| Formula | Symmetry | System | Method | Remark | Result |
|---|---|---|---|---|---|
| rhombohedral CdZn$_{4}$Se$_{3}$Te$_{2}$(11$\bar{2}$0) surface | R3m, #160 | 4.2 Å film | PBEsol | - | surface energy 0.2 J/m² |
| HfSn3S8 | P-3m1 | sheet, 1 layer | MACE-MPA-0+D3(BJ) (machine-learned potential) | - | energy of cleavage 0.4 J/m² |
| Nb2CO | P-62m | - | LDA | - | ΔH$_{f}$ -1.3 eV per atom |
| TiP-type HfAs(11$\bar{2}$0) surface | P6$_{3}$/mmc, #194 | 9.4 Å film | r2SCAN | - | computed band gap 0.0 eV |
| orthorhombic HfTi$_{3}$N$_{2}$ | Amm2, #38 | - | PBEsol | - | volume 13 Å^3/atom |
| monoclinic Nb$_{3}$Co$_{4}$Al$_{5}$ | Pm, #6 | - | PBEsol | - | N(E) within ~0.4 eV of E$_{F}$ 0.850 states/eV per atom |
| monoclinic BaSrF$_{2}$ClI | Pm, #6 | - | PBEsol | - | lattice parameter a 7.999 Å; cell parameter along the b axis 4.269 Å; cell length c 8.562 Å; mass density 4.831 g/cm³; mean nearest-neighbor separation 2.753 Å; β (conventional cell) 90.05 ° |
| monoclinic In$_{4}$Ga$_{4}$S$_{3}$Se$_{5}$ | Pm, #6 | - | PBE+D3(BJ) | - | volume 26 Å^3/atom |
| trigonal SnSi$_{3}$C$_{2}$Ge$_{2}$ | P3m1, #156 | - | PBE | doubtful | N(E) within ~0.4 eV of E$_{F}$ 0.116 states/eV per atom |
| L10 NiPt | P4/mmm | (110) surface, 11.4 Å film | PBEsol | - | vacuum work function 5.4 eV |
| MoSeTe | P-6m2 | neutral Se-on-Te antisite, 24-atom cell, from the pure elements | rev-vdW-DF2 | - | E$_{f}$ -0.7 eV |
| trigonal Al$_{2}$NP(11$\bar{2}$0) surface | P3m1, #156 | 5.2 Å film | PBE | - | electron affinity (EA) 3.9 eV |